Calculated properties

formula  symmetry  functional  compression modulus [GPa]
VRhPt2  P4/mmm  r2SCAN  255